formula	space group	system	method	remark	result
Y2CoPt	Pmc2_1	-	r2SCAN	-	magnitude of ms(Co) with SOC 1.59 Bohr magnetons
Ba2Au4ZnSn3	P-4m2	-	r2SCAN	-	real relative permittivity (n² − k²) at 633 nm -4.6; Im(ε) at 633 nm 19
La3IrSi3	C2/m	-	r2SCAN	-	ΔEf -0.9 eV per atom
Rb2CrCl4	Cmce	-	r2SCAN+U+rVV10	-	minimum Cr–Cl interatomic distance 2.39 angstrom; minimum Rb–Cl interatomic distance 3.23 angstrom
Mg3PdCu	Cmcm	-	r2SCAN	-	hyperbolic window width 0.00 eV; interband ε2 averaged over 800–2500 nm 18
La3ScAs5	P6_3/mcm	-	r2SCAN	-	5d orbital population per La atom (occupied states) 2.0; 4f orbital population per La atom (occupied states) 0.2; lanthanum 4f band centre (filled states only, Fermi level at zero) -1.27 eV; 3d orbital population per Sc atom (occupied states) 1.8; 4s orbital population per As atom (occupied states) 1.6; arsenic 4s band centre (filled states only, Fermi level at zero) -10.04 eV
LaInO3	P6_3cm	-	r2SCAN	-	first-order pressure coefficient of the electronic gap 24.5 meV/GPa; calculated V(dE_g/dV) -3.43 eV; calculated direct-gap volume deformation potential aV -3.51 eV; bulk modulus B 140 GPa
La6Fe	Pnma	-	r2SCAN	-	calculated band gap Eg 0.0 eV
Sc2MgRh2	Immm	-	r2SCAN	-	minimum Mg–Rh interatomic distance 2.61 angstrom; minimum Sc–Rh interatomic distance 2.72 angstrom
Ag3BrCl4	Cc	-	r2SCAN+rVV10	-	mean atomic volume 24 Å3/atom
Na2InF5	Cmcm	-	r2SCAN shifted to the HSE06 gap	-	RI at 589 nm (along a) 1.35; refractive index along the b axis at 589 nm 1.35; nc(589 nm) 1.37
Mg3InGa8	P3m1	-	r2SCAN	-	imaginary part of the interband dielectric function at 0.5 eV 286; imaginary part of the interband dielectric function at 0.75 eV 144; imaginary part of the interband dielectric function at 1 eV 88; imaginary part of the interband dielectric function at 1.25 eV 60; imaginary part of the interband dielectric function at 1.5 eV 48; imaginary part of the interband dielectric function at 2 eV 28
NiRu4Al5	P4/mmm	99Ru Mössbauer spectrum	r2SCAN	-	⟨δ⟩ relative to Ru metal -0.38 mm/s
CaMnSb2	P4/nmm	-	r2SCAN+rVV10	-	minimum Mn–Sb interatomic distance 2.74 angstrom; dNN(Sb–Sb) 3.05 angstrom; minimum Ca–Sb interatomic distance 3.29 angstrom
SrAs2	Pnma	-	r2SCAN+rVV10	-	4s orbital population per As atom (occupied states) 1.7; arsenic 4s band centre (filled states only, Fermi level at zero) -11.01 eV; 4p orbital population per As atom (occupied states) 3.8; arsenic 4p band centre (filled states only, Fermi level at zero) -3.14 eV
Mg2Cu	Fddd	-	r2SCAN	-	absorption cross section per unit volume of a small sphere in water from 400 to 700 nm 10 μm²/μm³; absorption cross section per unit volume of a small sphere in water from 700 to 1350 nm 1.7 μm²/μm³
Na4TlCe3S8	R-3m	-	r2SCAN	-	average Bader volume per Na atom 9.7 Å^3; average Bader volume per Tl atom 23.1 Å^3; average Bader volume per Ce atom 19.7 Å^3; average Bader volume per S atom 33.5 Å^3
InNbS2	P-6m2	-	r2SCAN	-	In 5s contribution to N(EF) in states per eV per In atom 0.054; In 5p contribution to N(EF) in states per eV per In atom 0.56; Nb 4d contribution to N(EF) in states per eV per Nb atom 0.56; S 3p contribution to N(EF) in states per eV per S atom 0.17
Sr6Mg7	R-3m	-	r2SCAN	metallic, and in good metals electrons carry most of the heat	K/μ 1.91; longitudinal sound velocity vL 3.85 km s⁻¹; sound velocity vT (shear mode) 2.14 km s⁻¹; Debye-averaged speed of sound 2.38 km s⁻¹; Debye characteristic temperature 215 K; minimal lattice thermal conductivity (k_min) 0.42 W m-1 K-1
CuIrO4	I4_1md	-	r2SCAN	-	K/μ 2.64; longitudinal sound velocity vL 6.13 km s⁻¹; sound velocity vT (shear mode) 3.08 km s⁻¹; Debye-averaged speed of sound 3.45 km s⁻¹; Debye characteristic temperature 474 K; minimal lattice thermal conductivity (k_min) 1.5 W m-1 K-1
Sc3Rh2PtGa3	P-62m	-	r2SCAN	elastically unstable	density ρ 8.10 g/cc
MgZrPd2Sb2	I-42d	-	r2SCAN	-	abs(CQ) for Zr 0.445 MHz; Zr NQR frequency ν_NQR (highest line) 0.133 MHz; principal EFG component Vzz at the Sb site -7.88 ×10²¹ V/m²; asymmetry parameter of the electric field gradient at Sb 0.78; abs(CQ) for Sb 104 MHz; Sb NQR frequency ν_NQR (highest line) 28.4 MHz
BaCeCuTeS2	Cmcm	-	r2SCAN+rVV10	-	5p orbital population per Ba atom (occupied states) 6.0; centroid of the occupied Ba 5p PDOS (E_VBM = 0) -13.90 eV; 5d orbital population per Ce atom (occupied states) 1.8; 4f orbital population per Ce atom (occupied states) 1.3; centroid of the occupied Ce 4f PDOS (E_VBM = 0) -0.23 eV; 3d orbital population per Cu atom (occupied states) 9.8
PuSb	Fm-3m	-	r2SCAN+rVV10	-	average Bader volume per Pu atom 23.9 Å^3; average Bader volume per Sb atom 39.3 Å^3